Calculated properties

Compound & Symmetry & Case & Functional & Result \\
\hline
Al3Co2 & I4/mmm & (110)-oriented surface & DFT (r2SCAN) & work function φ 4.62 eV \\
Ga6Ni4La & P-6m2 & - & DFT (r2SCAN) & crystal density 7.97 g cm⁻³; energy relative to competing phases 51 meV/atom; cohesive energy E_c 4.08 eV per atom; density of states at the Fermi level 0.49 per eV per atom \\